Computed values

DFT-r2SCAN gives a (110) slab of tetragonal Nb5Pd4Au [P4/mmm] (7.9 Å thick layer) a mean distance to the nearest neighbour of 2.741 Å, a distance between the film's outermost nuclei of 6.061 Å and a shortest distance between two atoms of 2.725 Å.